Calculated properties

When the scheelite-structured BaWO<sub>4</sub>(001)/CuPd(110) interface is calculated with r2SCAN+rVV10 (remark: this method failed a lab check: a work of adhesion's change between two substrates), the W<sub>sep</sub> is 0.680 J m-2, the work of adhesion (limited to the metal's work of cohesion) is 0.683 J m-2 and the contact angle is 131 degrees.

We ran r2SCAN+rVV10 on Fm-3m Pt(110) on Fm-3m Co2MnGe(110) and found that its W<sub>sep</sub> is 4.26 J m-2, its shortest interatomic distance across the interface is 2.51 Å and its contact potential difference Φ(film) − Φ(substrate) is 0.728 eV.